Simulation summary

[DFT (r2SCAN)] Hf3NiRhPdAl3 in P-6: minimum nickel–aluminum bond distance d_min = 2.44 Å, minimum hafnium–rhodium bond distance d_min = 2.72 Å, minimum palladium–aluminum bond distance d_min = 2.72 Å
[DFT (r2SCAN)] hexagonal Co1 Mg6 Te2 in P-62m: minimum magnesium–cobalt bond distance d_min = 2.61 Å, minimum magnesium–tellurium bond distance d_min = 3.02 Å
[DFT (r2SCAN)] NiPt5Bi in P4/mmm: minimum nickel–platinum bond distance d_min = 2.72 Å, shortest Pt–Pt distance = 2.72 Å, minimum platinum–bismuth bond distance d_min = 2.86 Å
[DFT (r2SCAN)] cubic Mn4 Sc1 Zr1 in F-43m: shortest Mn–Mn distance = 2.59 Å, minimum scandium–manganese bond distance d_min = 3.04 Å, minimum zirconium–manganese bond distance d_min = 3.04 Å
[r2SCAN+rVV10] triclinic C₂₁H₁₄BrFO₂S in P-1: minimum carbon–hydrogen bond distance d_min = 1.08 Å, minimum carbon–fluorine bond distance d_min = 1.35 Å, minimum carbon–oxygen bond distance d_min = 1.36 Å, shortest C–C distance = 1.38 Å, minimum oxygen–sulfur bond distance d_min = 1.50 Å, minimum carbon–bromine bond distance d_min = 1.91 Å
[r2SCAN+rVV10] trigonal Cl6 Na1 Rb1 Th1 in P-31c: minimum thorium–chlorine bond distance d_min = 2.69 Å, minimum sodium–chlorine bond distance d_min = 2.78 Å, minimum rubidium–chlorine bond distance d_min = 3.24 Å
[r2SCAN+rVV10] rhombohedral Bi6 S12 U1 in R-3: minimum uranium–sulfur bond distance d_min = 2.56 Å, minimum bismuth–sulfur bond distance d_min = 2.73 Å
[r2SCAN+U] trigonal Nb1 O9 Sr3 Ti2 in P-3m1: minimum titanium–oxygen bond distance d_min = 1.95 Å, minimum niobium–oxygen bond distance d_min = 1.99 Å, minimum strontium–oxygen bond distance d_min = 2.77 Å
[r2SCAN+rVV10] monoclinic In1 Sb2 Te1 in C2/m: shortest Sb–Sb distance = 2.91 Å, minimum indium–antimony bond distance d_min = 2.98 Å, minimum indium–tellurium bond distance d_min = 3.11 Å
[DFT (r2SCAN)] Ti6VIn in R-3m: minimum titanium–vanadium bond distance d_min = 2.71 Å, shortest Ti–Ti distance = 2.74 Å, minimum titanium–indium bond distance d_min = 2.90 Å
[DFT (r2SCAN)] orthorhombic Au1 Ga2 Zn6 in Immm: minimum zinc–gallium bond distance d_min = 2.56 Å, minimum gold–zinc bond distance d_min = 2.60 Å
[DFT (r2SCAN)] tetragonal Ba5 In1 in P4/mmm: minimum barium–indium bond distance d_min = 3.65 Å, shortest Ba–Ba distance = 4.10 Å
[DFT (r2SCAN)] Ti2FeRu in P4/mmm: minimum titanium–iron bond distance d_min = 2.59 Å, minimum titanium–ruthenium bond distance d_min = 2.64 Å
[DFT (r2SCAN)] tetragonal In2 Ni1 Rh4 Sc1 in P4/mmm: minimum nickel–rhodium bond distance d_min = 2.67 Å, minimum rhodium–indium bond distance d_min = 2.67 Å, minimum scandium–rhodium bond distance d_min = 2.76 Å
[r2SCAN+rVV10] monoclinic C₈H₂₄Cl₂N₂Si₄ in P2₁/c: minimum hydrogen–carbon bond distance d_min = 1.09 Å, minimum nitrogen–silicon bond distance d_min = 1.70 Å, minimum silicon–chlorine bond distance d_min = 2.11 Å
[DFT (r2SCAN)] LaPtSn2 in P21/m: minimum platinum–tin bond distance d_min = 2.63 Å, minimum lanthanum–tin bond distance d_min = 3.32 Å
[r2SCAN+rVV10] rhombohedral Au3 Bi2 K1 Rb2 in R-3m: minimum gold–bismuth bond distance d_min = 2.76 Å, shortest Rb–Rb distance = 3.46 Å, minimum potassium–bismuth bond distance d_min = 4.02 Å
[DFT (r2SCAN)] orthorhombic Nd2 O6 W1 in P2₁2₁2₁: minimum tungsten–oxygen bond distance d_min = 1.85 Å, minimum neodymium–oxygen bond distance d_min = 2.33 Å
[DFT (r2SCAN)] tetragonal Fe1 Ge1 Ru4 Zn2 in P4/mmm: minimum ruthenium–germanium bond distance d_min = 2.57 Å, minimum ruthenium–zinc bond distance d_min = 2.57 Å, minimum iron–ruthenium bond distance d_min = 2.58 Å
[DFT (r2SCAN)] triclinic Cu1 Mn2 Zn9 in P-1: shortest Zn–Zn distance = 2.63 Å, minimum copper–zinc bond distance d_min = 2.64 Å, shortest Mn–Mn distance = 2.64 Å
[DFT (r2SCAN)] tetragonal Be1 Na2 Se4 Si1 in I-4: minimum beryllium–selenium bond distance d_min = 2.24 Å, minimum silicon–selenium bond distance d_min = 2.28 Å, minimum sodium–selenium bond distance d_min = 2.87 Å
[DFT (r2SCAN)] Ca2Au2Ga in C2/m: minimum gold–gallium bond distance d_min = 2.57 Å, minimum calcium–gold bond distance d_min = 3.10 Å
[DFT (r2SCAN)] Rh3Pd in P4/mmm: shortest Rh–Rh distance = 2.66 Å, shortest Pd–Pd distance = 2.70 Å
[r2SCAN+rVV10] tetragonal Bi2 Sn1 Te1 in P4/nmm: minimum tin–tellurium bond distance d_min = 3.00 Å, shortest Bi–Bi distance = 3.09 Å
[DFT (r2SCAN)] trigonal K1 O8 P2 Te1 in P-3: minimum phosphorus–oxygen bond distance d_min = 1.48 Å, minimum tellurium–oxygen bond distance d_min = 2.05 Å, minimum potassium–oxygen bond distance d_min = 2.96 Å
[DFT (r2SCAN)] monoclinic Cr2 Li3 Mn1 Se6 in C2/m: minimum chromium–selenium bond distance d_min = 2.56 Å, minimum manganese–selenium bond distance d_min = 2.60 Å, minimum lithium–selenium bond distance d_min = 2.72 Å
[DFT (r2SCAN)] tetragonal ordered AuIn₁.₅Ga₀.₅ in P-4m2: minimum gold–gallium bond distance d_min = 2.77 Å, minimum gold–indium bond distance d_min = 2.77 Å
[DFT (r2SCAN)] RbK3(O2)4 in I4/mmm: shortest O–O distance = 1.34 Å, minimum potassium–oxygen bond distance d_min = 2.66 Å, minimum rubidium–oxygen bond distance d_min = 3.03 Å
[r2SCAN+rVV10] monoclinic C1 I1 U1 in C2/m: shortest C–C distance = 1.40 Å, minimum uranium–carbon bond distance d_min = 2.29 Å, minimum uranium–iodine bond distance d_min = 3.15 Å
[DFT (r2SCAN)] tetragonal Al1 Ga3 In4 Sr2 in P-4m2: minimum indium–gallium bond distance d_min = 2.65 Å, minimum indium–aluminum bond distance d_min = 2.79 Å, minimum strontium–indium bond distance d_min = 3.56 Å
[DFT (r2SCAN)] tetragonal Co1 Ni1 in P4/nmm: shortest Co–Co distance = 2.46 Å, minimum cobalt–nickel bond distance d_min = 2.46 Å
[DFT (r2SCAN)] tetragonal In1 La2 Ni4 P3 in P-4m2: minimum nickel–phosphorus bond distance d_min = 2.28 Å, minimum nickel–indium bond distance d_min = 2.51 Å, minimum lanthanum–nickel bond distance d_min = 3.07 Å